Simulation summary

1. VN (vanadium mononitride) in No. 187, Ga_V, chemical potentials bounded by the elemental phases or spontaneous vacancy formation, competing compounds not considered: RPBE on r2SCAN geometries (remark: not checked against measurements) solution energy of Ga under V-rich conditions, relative to bulk Ga 4.57 eV, solution energy of Ga under N-rich conditions, relative to bulk Ga 2.62 eV
2. Mo3Si (trimolybdenum silicide) in No. 223, Be_Si: r²SCAN (remark: not checked against measurements) Be impurity formation energy, referenced to bulk Be and bulk Si 0.91 eV
3. Au (gold) in No. 225, Na_Au: optB86b-vdW on r2SCAN geometries (remark: not checked against measurements) solution energy of Na relative to bulk Na -0.73 eV
4. TaN (tantalum mononitride) in No. 187, Li_Ta, chemical potentials bounded by the elemental phases or spontaneous vacancy formation, competing compounds not considered: r²SCAN (remark: not checked against measurements; a structure wasn't relaxed in its final electronic state) solution energy of Li under Ta-rich conditions, relative to bulk Li 2.24 eV, solution energy of Li under N-rich conditions, relative to bulk Li -0.42 eV